Calculated properties

With r²SCAN+rVV10, we obtain for CdTe₂Zn in P4̄m2 a magnetic moment of 0.00 μ_B/atom.